{"compound": "pristine W(110)", "system": "surface W atom (bonded to 10 W, and to Cl of the adsorbate; level with the adsorbate-free surface's top heavy atom; one of 7 alike) beside the adsorbed product of the step MoOCl4 → MoOCl3* + Cl*, coverage 0.88 per nm²", "method": "RPBE ΔSCF on r2SCAN+rVV10 geometries", "remark": "its lab check passed, but had no case like this; not fully relaxed in its magnetic state; the product may have lower forms", "Fermi-referenced W 4f7/2 XPS binding energy calibrated to a single measured peak [eV]": 31.22, "binding energy offset of the tungsten 4f7/2 photoemission peak from the substrate's own peak [eV]": -0.17}